A surface Pt atom (bonded to 9 Pt, and to C of the adsorbate; 1.0 Å below the adsorbate-free surface's top heavy atom) beside the adsorbed product of the step RuCp2 → C10H9Ru* + H* (RuCp2 dissociates at a C-H bond of a ring) on Pt(111), with a quarter layer of O in fcc hollows (2×2) (coverage 0.94 per nm²) was studied in r2SCAN+rVV10 (remark: the program warned about the relaxation's electronic state; the product may have lower forms), where its length of the shortest platinum–platinum bond equals 2.75 Å, its longest Pt–Pt bond length equals 2.91 Å and its length of the Pt-C bond to the adsorbed species equals 1.95 Å.